Mg2HgZnTe4 (space group Pmm2, No. 25), +0.8% biaxial strain in the (100) plane by r²SCAN+D3(BJ) => strain energy Es 0.946 meV per atom, average in-plane stress (tensile positive) 0.586 GPa
GaAl2P2Sb (space group Imm2, No. 44) by hybrid DFT (HSE06) => E_form -0.47 eV atom⁻¹
HfZrMo4 (space group F-43m, No. 216), on the lattice of HfZrCo4 by MACE-MPA-0 (machine-learned potential) => frequency of the lowest Γ-point optical mode (negative values denote imaginary frequencies) 126.7 cm⁻¹
Ta8AlGaGe2 (space group P422), -1.2% biaxial strain in the (001) plane by DFT (r2SCAN) => relative change in the (001) interplanar spacing 1.099 %
InGaB2P4 (space group Amm2, No. 38) by HISS (remark: without LO-TO splitting) => highest phonon wavenumber at q = 0 (without LO–TO splitting) 710 cm⁻¹
SnGe2Si5 (space group P-42m), +2% uniaxial strain along [001] by r²SCAN0 => calculated lowest direct bandgap 1.450 eV
CaTaIr (space group P4/nmm, No. 129) by DFT-PBEsol => cell volume per atom 23.0 Å3/atom
hcp Sr (space group P63/mmc) by DFT-PBEsol => single-crystal elastic constant C13 4.29 GPa, single-crystal elastic constant C33 27.24 GPa, single-crystal elastic constant C44 6.42 GPa, polycrystalline longitudinal sound velocity 2.749 km s⁻¹ [experiment: Sr (fcc, Fm-3m): longitudinal speed of sound = 2760 m/s (298 K)]
NbFePt2 (space group P4/mmm, No. 123) by DFT (r2SCAN) => frequency of the lowest Γ-point optical mode (negative values denote imaginary frequencies) 72.76 cm⁻¹
ZnN6 (space group P2_1/c, No. 14), -0.75% uniaxial strain along [010] by PET-OMAD-S+D3(BJ) (machine-learned potential) => frequency of the lowest Γ-point optical mode (negative values denote imaginary frequencies) 32.04 cm⁻¹
ScNaTe2 (space group R3m, No. 160) by B1WC => calculated lowest direct bandgap 2.155 eV
Tl3NbSe4 (space group I-43m, No. 217) by DFT-PBEsol => cell volume per atom 29.5 Å3/atom
Au6LiAg (space group Cmmm, No. 65), +1.5% uniaxial strain along [010], other dimensions held by DFT (r2SCAN) => density of states within about 0.2 eV of the Fermi energy 0.275 states/eV per atom, strain energy Es 1.824 meV per atom, uniaxial stress (tension positive) 2.140 GPa
PtNiGe2Si2 (space group R-3m, No. 166) by SevenNet-0 (machine-learned potential) (remark: without LO-TO splitting) => highest phonon wavenumber at q = 0 (without LO–TO splitting) 250 cm⁻¹
CsMg2GaSe4 (space group I-42m, No. 121) by r²SCAN+D3(BJ)-ATM => static εr 8.5
Y2ZrScP2 (space group Immm, No. 71), -1.6% biaxial strain in the (001) plane by DFT (r2SCAN) => cell volume per atom 20.4 Å3/atom
ScInN2 (space group R-3m, No. 166), at 15 GPa by PET-OMAD-S (machine-learned potential) => cell volume per atom 11.1 Å3/atom
B6C (space group R-3m) by SCAN => density of states within about 0.4 eV of the Fermi energy 0.142 states/eV per atom
In2Ga3N5 (space group I-4m2, No. 119) by DFT-PBEsol (remark: doubtful) => directionally averaged hole effective mass (harmonic mean) 0.177 m0
V2SiO5 (space group I4_1/amd, No. 141), -3% uniaxial strain along [001] by DFT (r2SCAN) (remark: without LO-TO splitting) => highest phonon wavenumber at q = 0 (without LO–TO splitting) 981 cm⁻¹
Ba3SrO4 (space group Pm-3m) by DFT (r2SCAN) (remark: doubtful: the cell and its end members may not have kept one structure) => enthalpy of mixing ΔH_mix from the Fm-3m end members BaO and SrO 36.04 meV per atom
Ca3N2 (space group P-3m1, No. 164), +1.2% biaxial strain in the (10-10) plane by GW (G₀W₀@r²SCAN) => calculated electronic band gap 2.58 eV [experiment: unstrained Ca3N2 (α, anti-bixbyite, Ia-3): band gap = 1.55 eV]
Cu8Ge (space group I4/mmm, No. 139) by DFT (r2SCAN) => cell volume per atom 11.8 Å3/atom
AgMn2GaTe4 (space group I-42m, No. 121) by mBJ => calculated lowest direct bandgap 1.874 eV